First-principles data

single W adatom on Ru(0001) covered by one pseudomorphic Au layer | transition-state theory on r2SCAN+rVV10 (remark: not checked against measurements; the adatom is metastable, as it's lower once it enters or rearranges the surface; functionals disagree on its spin; the added element's arrangement is assumed; only a scale, as the barrier is under 3 kT) | single-path hopping rate in the most favourable direction at 250 °C 1.3e+11 s⁻¹ | single-path hopping rate in the most favourable direction at 400 °C 2.5e+11 s⁻¹
a single Ru adatom on Cu(111) with Ga in a quarter of its top layer | transition-state theory on PBEsol with r2SCAN+rVV10's prefactor (remark: not checked against measurements; the added element's arrangement is assumed; only a scale, as the barrier is under 3 kT) | single-path hopping rate in the most favourable direction at 250 °C 1.6e+11 s⁻¹ | single-path hopping rate in the most favourable direction at 400 °C 2.9e+11 s⁻¹
single ruthenium adatom on W(110) whose surface layer is a quarter Pt | transition-state theory on r2SCAN+rVV10 (remark: not checked against measurements; the added element's arrangement is assumed) | single-path hopping rate in the most favourable direction at 25 °C 8.7e-09 s⁻¹ | single-path hopping rate in the most favourable direction at 100 °C 0.00010 s⁻¹ | single-path hopping rate in the most favourable direction at 250 °C 4.7 s⁻¹ | single-path hopping rate in the most favourable direction at 400 °C 1800 s⁻¹
single molybdenum adatom on Ta(110) whose surface layer is a quarter In | transition-state theory on RPBE with r2SCAN+rVV10's prefactor (remark: not checked against measurements; the added element's arrangement is assumed) | single-path hopping rate in the most favourable direction at 25 °C 2.1e-14 s⁻¹ | single-path hopping rate in the most favourable direction at 100 °C 4.6e-09 s⁻¹ | single-path hopping rate in the most favourable direction at 250 °C 0.0057 s⁻¹ | single-path hopping rate in the most favourable direction at 400 °C 14 s⁻¹
a single F adatom on Co(0001) | transition-state theory on RPBE (remark: the same calculation in r2SCAN+rVV10 missed its lab check on barriers; only a scale, as the barrier is under 3 kT) | single-path hopping rate in the most favourable direction at 400 °C 2.7e+11 s⁻¹
a single Ru adatom on one layer of pseudomorphic W on Mo(110) | transition-state theory on RPBE with r2SCAN+rVV10's prefactor (remark: not checked against measurements; the added element's arrangement is assumed) | single-path hopping rate in the most favourable direction at 25 °C 0.057 s⁻¹ | single-path hopping rate in the most favourable direction at 100 °C 29 s⁻¹ | single-path hopping rate in the most favourable direction at 250 °C 36000 s⁻¹ | single-path hopping rate in the most favourable direction at 400 °C 1.9e+06 s⁻¹
lone P ad-atom on Ir(111) | transition-state theory on PBEsol with r2SCAN+rVV10's prefactor (remark: the same calculation in r2SCAN+rVV10 missed its lab check on barriers) | single-path hopping rate in the most favourable direction at 25 °C 12000 s⁻¹ | single-path hopping rate in the most favourable direction at 100 °C 670000 s⁻¹ | single-path hopping rate in the most favourable direction at 250 °C 6.5e+07 s⁻¹ | single-path hopping rate in the most favourable direction at 400 °C 8.3e+08 s⁻¹